Calculated properties

Na<sub>2</sub>RuTaO<sub>6</sub> (P2<sub>1</sub>/c) by r2SCAN meta-GGA → calculated least direct gap 0.82 eV
Y<sub>4</sub>Rh<sub>4</sub>Si<sub>7</sub> (Cmcm) by r2SCAN meta-GGA → volume 17.7 Å³/atom
Sr2TiReO6 (Fm-3m, No. 225) by r2SCAN meta-GGA → net magnetic moment 0.00 μB/atom
CsCuHfTe<sub>3</sub> (Cmcm) by DFT (PBE) → formation energy -0.77 eV/atom
Rb2Hf2O5 (C2/m) by HSE06 hybrid DFT → net magnetic moment 0.00 μB/atom
InSn4 (P6/mmm) by r2SCAN meta-GGA → volume 27.3 Å³/atom
La<sub>3</sub>(CN<sub>2</sub>)<sub>4</sub>Br (P2<sub>1</sub>/m) by r2SCAN+rVV10 → volume 15.4 Å³/atom
NaTiO2 (Pmmn) by r2SCAN meta-GGA → net magnetic moment 0.00 μB/atom
Co<sub>2</sub>Mn<sub>2</sub>TeSe<sub>3</sub> (P-3m1) by r2SCAN+rVV10 → calculated band gap 0.00 eV
Mn3Pt4Ga (P4/mmm) by DFT (PBE) → largest atomic moment 3.70 μB, magnetisation 0.00 T, size of the spin polarisation at Fermi level 0.0 %, lead of parallel spins over the best other order -281 meV per magnetic atom
YCo<sub>2</sub> (P6<sub>3</sub>/mmc) by r2SCAN meta-GGA → formation energy -0.08 eV/atom
rubidium hexafluoroantimonate (RbSbF<sub>6</sub>) (Fm-3m) by DFT (PBE) → volume 27.0 Å³/atom
BaCrCl4 (I41md) by DFT (PBE) → largest atomic moment 3.36 μB, magnetisation 0.24 T, lead of parallel spins over the best other order 7 meV per magnetic atom
LiNiFeO4 (P2/m) by r2SCAN meta-GGA → net magnetic moment 0.00 μB/atom
ZnCoS2 (P3m1) by r2SCAN meta-GGA → density 4.13 g/cm³, cohesive energy 3.75 eV/atom
potassium peroxide (K<sub>2</sub>O<sub>2</sub>) (Cmce) by HSE06 hybrid DFT → calculated least direct gap 4.23 eV
W<sub>6</sub>PdAl<sub>3</sub> (P4/mmm) by DFT (PBE) → formation energy -0.05 eV/atom
BeV2O6 (I4/mmm) by r2SCAN meta-GGA → volume 22.7 Å³/atom
La3Mn2Fe2Si4 (I-4m2) by r2SCAN meta-GGA → formation energy -0.52 eV/atom
KFeF4 (Cmc21) by HSE06 hybrid DFT → calculated band gap 5.16 eV
Rb<sub>2</sub>NiS<sub>2</sub> (Immm) by r2SCAN meta-GGA → net magnetic moment 0.00 μB/atom
CeRu5Al4 (C2/m), spin-unpolarized by r2SCAN meta-GGA → formation energy -0.61 eV/atom
phosphorus sesquisulfide (P<sub>4</sub>S<sub>3</sub>) (R3m) by r2SCAN+rVV10 → formation energy -0.15 eV/atom; vs experiment: P4S3 (Pnma): formation enthalpy -155 kJ/mol (298 K, relative to red phosphorus)
Li3Ba2Ca (P63/mmc) by r2SCAN meta-GGA → net magnetic moment 0.00 μB/atom
IrSBr5 (C2) by HSE06 hybrid DFT → calculated band gap 2.40 eV
Lu5Ta2Nb3O20 (C2/c) by r2SCANh → calculated least direct gap 5.14 eV, density 8.62 g/cm³, energy above competing phases 2 meV/atom
HfSeS (P3m1) by r2SCAN meta-GGA → volume 25.0 Å³/atom
B2 cesium auride by HSEsol → calculated least direct gap 1.67 eV, calculated band gap with spin-orbit coupling 1.02 eV, density 7.28 g/cm³, energy above competing phases 36 meV/atom; vs experiment: optical gap 2.5 eV (strong excitonic absorption threshold, weaker absorption at lower energies, optical absorption), density 7.065 g/cm³ (CsCl type)
Gd<sub>2</sub>Bi (I4/mmm) by r2SCAN meta-GGA → net magnetic moment 5.38 μB/atom
AlV2S4 (I41md) by r2SCAN meta-GGA → density 3.37 g/cm³, energy above competing phases 1 meV/atom, cohesive energy 4.82 eV/atom
Tl2PbSnS4 (P21212) by r2SCAN+rVV10 → net magnetic moment 0.00 μB/atom
CoFe3O6 (R3) by DFT (PBE) → density 5.51 g/cm³, energy above competing phases 43 meV/atom, cohesive energy 5.03 eV/atom, states at Fermi level 0.11 per eV per atom